monoclinic HfO2 (space group P21/c), interstitial Co, net spin 1 μB at charge 0 and 0 μB at charge -1; DFT-HSE06 (remark: a lower electronic state was found; such barriers missed their lab check, and real ones can be far lower); classical capture barrier from the configuration-coordinate curves (electron capture at charge 0) 0.04 eV; Marcus capture barrier (electron capture at charge 0) 0.03 eV